Formula	Symmetry	Theory	Result
C6H8Cl2N4	C2/c	r²SCAN+rVV10 shifted to the HSE06 gap	refractive index n (λ → ∞) 1.74; optical permittivity ε_opt 3.03; refractive index at a wavelength of 589 nm 1.78; birefringence Δn at long wavelengths 0.354; Δn(589 nm) 0.386; constringence 31
Rb3Ge2TaO8	P-3m1	r²SCAN shifted to the HSE06 gap	refractive index n (λ → ∞) 1.76; optical permittivity ε_opt 3.08; refractive index at a wavelength of 589 nm 1.78; birefringence Δn at long wavelengths 0.003; Δn(589 nm) 0.004; constringence 41
RbMgHF2	P4/mmm	r²SCAN shifted to the HSE06 gap	refractive index n (λ → ∞) 1.55; optical permittivity ε_opt 2.39; refractive index at a wavelength of 589 nm 1.56; birefringence Δn at long wavelengths 0.023; Δn(589 nm) 0.026; constringence 59
Ba2BiV3O11	P2_1/c	r²SCAN shifted to the HSE06 gap	refractive index n (λ → ∞) 2.04; optical permittivity ε_opt 4.17; refractive index at a wavelength of 589 nm 2.10; birefringence Δn at long wavelengths 0.069; Δn(589 nm) 0.080; constringence 24
barium manganese tantalate	P-3m1	r²SCAN+U shifted to the HSE06 gap	refractive index n (λ → ∞) 2.07; optical permittivity ε_opt 4.27; refractive index at a wavelength of 589 nm 2.11; birefringence Δn at long wavelengths 0.015; Δn(589 nm) 0.016; constringence 33
TiV2O6	C2/m	r²SCAN+U shifted to the HSE06 gap	refractive index n (λ → ∞) 2.24; optical permittivity ε_opt 5.02; refractive index at a wavelength of 589 nm 2.46; birefringence Δn at long wavelengths 0.158; Δn(589 nm) 0.153; optical absorption edge at 1 μm⁻¹ (direct transitions only) 2.26 eV
C19H13N3	P-1	r²SCAN+rVV10 shifted to the HSE06 gap	refractive index n (λ → ∞) 1.95; optical permittivity ε_opt 3.79; refractive index at a wavelength of 589 nm 2.06; birefringence Δn at long wavelengths 0.701; Δn(589 nm) 0.891; optical absorption edge at 1 μm⁻¹ (direct transitions only) 3.68 eV
KGdTe2	R-3m	r²SCAN+rVV10 shifted to the HSE06 gap	refractive index n (λ → ∞) 2.51; optical permittivity ε_opt 6.32; refractive index at a wavelength of 589 nm 2.87; birefringence Δn at long wavelengths 0.186; Δn(589 nm) 0.395; optical absorption edge at 1 μm⁻¹ (direct transitions only) 2.33 eV